DFT results

| Formula | Symmetry | Case | Theory | Remark | Result |
|---|---|---|---|---|---|
| copper | Fm-3m | Zr_Cu at the (111) intrinsic stacking fault | DFT (r2SCAN) | not checked against measurements | ΔE<sub>seg</sub> (site adjacent to the fault plane, nearest position, negative = segregation favored) -0.034 eV |
| Bi atom occupying an Pd site in amorphous Pd<sub>78</sub>Cu<sub>6</sub>Si<sub>16</sub> | - | site-averaged | DFT (r2SCAN) | this method missed its lab check; a learned potential made the glass; only 1 site gave a value; sites were chosen for an easy hop of the host's atom | E<sub>a</sub>(vacancy hop) − E<sub>a</sub>(Pd self-hop), from barrier difference minus vacancy binding -0.14 eV |
| atomic hydrogen adsorbed on iridium (111) with CO preadsorbed at 5.6 per nm² | - | supercell area of 1.61 nm² | rev-vdW-DF2 | - | net QTAIM charge on the adsorbate -0.06 e; Δφ on adsorption -0.01 eV; largest harmonic frequency of the adsorbed species 2107 cm-1 |
| the gas-phase dissociative ionization e⁻ + MgH(NH2) → MgH + NH2⁺ + 2 e⁻ | - | - | ωB97M-V//ωB97X-D3(BJ) | not checked against measurements | thermochemical onset at 0 K 14.79 eV |
| wurtzite GaN with La on 8.33% of the cation sites | - | (0001) film at 0% biaxial strain, one quasi-random Ga44La4N48 cell, single domain | DFT-LDA | the same calculation in r2SCAN+rVV10 missed its lab check | piezoelectric charge constant d<sub>33</sub>,f of a clamped film, perpendicular to the film plane 2.92 pm/V |
| CH<sub>3</sub>NC(CH<sub>3</sub>)NCH(a) → CH<sub>3</sub>NC(CH<sub>3</sub>)N(a) + CH(a) at the Al-terminated RuAl(100) surface | - | - | harmonic transition-state theory on optB88-vdW//rev-vdW-DF2 | the same calculation in rev-vdW-DF2 missed its lab check on barriers; the program warned about an electronic state | 300 °C reverse rate constant per site at unit coverages, log10(k/s⁻¹) 1.4 |
| Si(111) with one F on each top Si atom | - | etch step (*Si)SiF3 + H(g) → *Si• + SiHF3(g) (H• breaking the last Si-Si back bond; once the site has reacted with 2 F2), 1.15 nm² supercell | rev-vdW-DF2//r²SCAN+rVV10 | not checked against measurements; an adsorbed atom starts beneath the surface | pre-reaction adsorption energy, negative for a bound state -0.03 eV; ΔE<sub>r</sub> from isolated reactants to desorbed products -2.25 eV; reaction energy from the separated reactants to the adsorbed products, before desorption -2.53 eV; ΔE<sub>des</sub> of the gaseous product 0.28 eV |
| gas-phase dissociation SiF3(OSiMe3)⁺ → SiF3 + OSiMe3⁺ (rearranged) | - | - | ωB97M-V//ωB97X-D3(BJ) | not checked against measurements | fragmentation energy at 0 K 2.49 eV |
| the reaction CHCN* → CH* + CN* on Mo(110) | - | - | optB88-vdW//rev-vdW-DF2 | the same calculation in rev-vdW-DF2 missed its lab check | activation barrier relative to the adsorbed reactant 0.43 eV |
| In adsorbed on free-standing single-layer h-BN | - | - | r²SCAN+rVV10 | the conduction band edge is a weakly bound state; such values missed their lab check | donor ionization energy (+/0) 3.30 eV |
| wurtzite Al0.75Sc0.25N with Ga on 16.7% of the cation sites | - | (0001) film at +2% biaxial strain, one quasi-random Al28Sc12Ga8N48 cell, single domain | r²SCAN+rVV10 | - | e33 (clamped-ion) -0.47 C/m2; internal-strain term of e33 3.07 C/m2; C33 (clamped-ion) 364 GPa |
| a-InGaZnO<sub>4</sub> (low density, 5.24 g/cc) | - | In atom (bonded to 6 O; 3.54 Å from the defect) at an O vacancy (charge +2; the missing O was bonded to 1 In, 1 Ga and 1 Zn; nearest metals In at 2.2 Å, Zn at 2.2 Å, Ga at 2.8 Å, Zn at 3.1 Å and In at 3.5 Å) | LAK on r²SCAN geometries | such values missed their lab check, which had only other elements; a learned potential made the glass; includes a lasting rearrangement of the glass | ¹¹⁵In NQCC (C_Q) 149 MHz |
| 4H-silicon carbide | - | carbon–silicon divacancy, 4H polytype, charge +1, spin 3/2, on the hexagonal site of C and the hexagonal site of Si, about C3v symmetry, nucleus: Si with 4 C at 1.85 to 1.89 Å, 1.85 Å from the atom with the most spin, mean of 3 alike | DD-PBE0 on HSE06 geometries | a state with opposed spins is lower; not HSE06's ground state; the isotropic part lacks core polarization | isotropic ²⁹Si hyperfine parameter A<sub>iso</sub> 9.64 MHz; b(²⁹Si) (A∥ = a + 2b) 0.08 MHz |
| a-GaZnO (Ga:Zn = 5:1) | - | O atom (bonded to 3 Ga; 1.78 Å from the defect) at interstitial H (charge +1; as a hydroxyl; nearest metals Ga at 2.4 Å, Ga at 2.6 Å, Ga at 2.6 Å, Ga at 2.8 Å and Ga at 3.4 Å) | LAK on r²SCAN geometries | such values missed their lab check; a learned potential made the glass; includes a lasting rearrangement of the glass | oxygen-17 quadrupolar coupling C_Q -3.65 MHz |
| gaseous Sr(OH) | - | name: hydroxostrontium | ωB97M-V//ωB97X-D3(BJ) | not checked against measurements | first vertical ionization energy 5.06 eV; adiabatic ionisation energy 5.00 eV; electron affinity (vertical) 0.75 eV; adiabatic electron affinity (EA_a) 0.78 eV; vertical electron detachment energy of the anion 0.80 eV |
| Sn<sub>3</sub>Zr<sub>5</sub>S | P6<sub>3</sub>/mcm | geometry optimized at the r²SCAN level | r²SCAN+SOC | - | average carrier speed at the Fermi level 3.88 ×10⁵ m/s |
| SiClF<sub>3</sub> adsorbate on the silicon-terminated (112) face of tetragonal-phase WSi<sub>2</sub> | - | - | rev-vdW-DF2 | - | intra-adsorbate F–Si bond length 1.58 Å; intra-adsorbate Si–Cl bond length 2.02 Å |
| a-InZnO (In:Zn = 5:1) | - | O atom (bonded to 2 In and 2 Zn; 3.38 Å from the defect) at interstitial H (charge -1; as a hydroxyl; nearest metals Zn at 2.1 Å, In at 2.5 Å, In at 2.5 Å, In at 2.6 Å and In at 3.2 Å) | DFT (r2SCAN) | such values missed their lab check; a learned potential made the glass; it may ionize in a larger cell; metals trap two of the electrons, and in HSE06 such forms are almost never as stable as charge +1 | oxygen-17 quadrupolar coupling C_Q -2.27 MHz; η<sub>Q</sub> 0.76 |
| Si-terminated (112) slab of tetragonal MoSi<sub>2</sub> with O substituted at one Si site 2.5 Å below the surface | - | - | rev-vdW-DF2 | this method missed its lab check on pure metals; metastable, as a structure with a displaced host atom lies over 1 eV lower | substitution energy ΔE<sub>sub</sub> (O reservoir: H<sub>2</sub>O gas minus H<sub>2</sub>, Si reservoir: solid Si) 2.94 eV; solute segregation energy (zero at the corresponding site 4.4 Å deep, negative where this site is more stable) -0.46 eV |
| short-circuited Mo(110)/wurtzite AlN(0001)/Mo(110) capacitor | - | 8 cation planes thick, bcc Mo strained to fit the film, abrupt single-domain model, polarized from bottom to top, with one N moved from the film's outermost layer into the electrode at the bottom interface, one per 42 Å², neutral cell | r²SCAN+rVV10 | not checked against measurements; includes the electrode's rearranging | N transfer energy from the film into the electrode 3.23 eV |
| an isolated pair of neutral Br and Bi atoms | - | lowest electronic state found, spin-unrestricted | scalar-relativistic r²SCAN | - | ⟨S²⟩(R = 0.8 Å) 2.03; ⟨S²⟩(R = 0.9 Å) 2.02; ⟨S²⟩(R = 1 Å) 2.02; ⟨S²⟩(R = 1.1 Å) 2.01; ⟨S²⟩(R = 1.2 Å) 2.01; ⟨S²⟩(R = 1.3 Å) 2.01 |
| In(NCO)⁻ formation through loss of neutral NCO in DEA to gaseous In(NCO)<sub>2</sub> | - | - | CCSD(T)//ωB97X-D3(BJ) | not checked against measurements | thermochemical onset at 0 K 1.04 eV |
| clean (0001) facet of Ru | - | reaction [C2H3N3]* + Ru(tmm)(CO)3 → [C2H3N3]Ru(tmm)(CO)2* + CO (Ru(tmm)(CO)3 = tricarbonyl(trimethylenemethane)ruthenium) at a full inhibitor layer of 1,2,4-triazole (bound by triazole → C2H3N3*; 3.8 per nm²), less one molecule per cell,, surface cell area 1.57 nm² | optB88-vdW//r²SCAN+rVV10 | not checked against measurements; other bonds change too | overall energy change of reaction from isolated reactants to isolated products -0.98 eV |
| an isolated pair of neutral Nb and Ta atoms | - | lowest electronic state found, relative to the separate atoms | scalar-relativistic r²SCAN | not checked against measurements; lacks spin-orbit coupling, which matters here | pair interaction energy at an interatomic distance of 1.8 Å -1.480 eV; pair interaction energy at an interatomic distance of 2 Å -3.683 eV |
| Mo(HCl)(NH)Cl4 adsorbed on Mo/N-terminated β-Mo2N(001) | - | - | rev-vdW-DF2 | - | intra-adsorbate N–H bond length 1.04 Å |
| film of HfO<sub>2</sub> on SiO<sub>2</sub>-covered Si(001) | - | O atom (bonded to 1 Si at 1.64 Å and 1 As at 1.83 Å with an angle of 147°; bonded to the added As; at the Si/SiO2 interface at the channel's upper face) at a Si dangling bond (backed by two Si and one O) with As in place of the Si (charge 0; 0.5 Å into the Si from the Si/SiO2 interface at the channel's upper face) in a stack | HSE06 ΔSCF | atoms' shifts narrowly missed their lab check; one small model of the interface | ΔE<sub>B</sub>(O 1s) relative to the average inside the defect-free amorphous SiO<sub>2</sub> on the upper channel surface -1.56 eV |
| dinickel silicide | Pnma | one H atom captured by the Ni monovacancy, lowest-energy Ni site, H coordinated by 2 Ni and 1 Si | PBEsol on rescaled r²SCAN geometries | not checked against measurements; includes the vacancy's move to another kind of site | ZPE-uncorrected E<sub>bind</sub>(H_i–vacancy) with attraction taken as positive 0.31 eV; E<sub>b</sub>(H–vacancy) for interstitial H (positive = bound, incl. r²SCAN ZPE) 0.28 eV |
| amorphous Al2O3 with 7.2 OH per nm² | - | reaction MoO2Br2 → MoO2Br* + Br* at a full inhibitor layer of bis(dimethylamino)dimethylsilane (bound by SiMe2(NMe2)2 + H* → SiC4H12N* + C2H7N; 1.8 per nm²), less one molecule per cell,, 1.11 nm² cell, gas at 10 Pa | transition-state theory on optB88-vdW//r²SCAN+rVV10 | not checked against measurements; one patch of a glass that a learned potential made; the product can fall back, so it assumes a further step that takes 1 s; the slab has a lower form; with estimated vibrations | log10(net TOF / s⁻¹) at 250 °C, without competing reactions -5.0; log10(net TOF / s⁻¹) at 400 °C, without competing reactions -7.0; log10(net TOF / s⁻¹) at 550 °C, without competing reactions -8.2 |
| reaction SiC* → C* + Si* on Si-terminated MnP-type RhSi(011) (axes b < a < c) | - | - | rev-vdW-DF2 | not checked against measurements; the surface itself rearranges | surface reaction energy ΔE, each adsorbate in its own cell 0.00 eV |
| tetragonal (P42/nmc) HfO2 with Sc on 3.12% of the cation sites and F on 1.56% of the anion sites | - | stress-free, one quasi-random Hf31ScO63F cell | r²SCAN+rVV10 | - | Bader charge of Sc (average) 2.14 e; Bader charge of Hf (average) 2.74 e; Bader charge of O (average) -1.37 e; Bader charge of F (average) -0.82 e |
| gaseous SiHFBr2 | - | name: dibromofluorosilane | ωB97M-V//ωB97X-D3(BJ) | not checked against measurements | adiabatic electron affinity (EA_a) 0.66 eV; vertical electron detachment energy of the anion 2.66 eV |
| gas-phase dissociative ionization e⁻ + RhCp(PMe3) → RhCp + PMe3⁺ + 2 e⁻ | - | - | ωB97M-V//ωB97X-D3(BJ) | not checked against measurements; a ground state's spin is unsure | thermochemical onset at 0 K 9.61 eV |